compound, space group, case, method, remark, work function [eV]
Pd2ZnIn2, -, "film, in (100) orientation,, slab thickness of about 10 Å, indexed in the ordered cell, In atoms nearest the surface replaced with Tl", PBEsol, -, 4.39
monoclinic YSc5S6 (010) surface, C2/m, 11.0 Å thick, HSE06, -, 2.90
Y5Bi4S, I4/m, "(110) surface, 13.6 Å film", HSEsol, -, 3.81
orthorhombic RuB2 (100) surface, -, 5.7 Å thick, WC, -, 5.14
tetragonal Co2PdNi (100) surface, I-4m2, 5.4 Å thick, HSE06, "doubtful: the cells may be in different spin or electronic states, so their differences needn't come from the stated change", 4.37
NiCu, I41/amd, "(001) surface, 5.2 Å film", PBEsol, -, 5.02
SiTe2, -, "point defect Sb(Si) in a sheet, sublattice concentration 1/8", PBEsol, -, 4.73
V2Ir3Al, P4/mmm, "(110) surface, 3.9 Å film", PBEsol, -, 4.88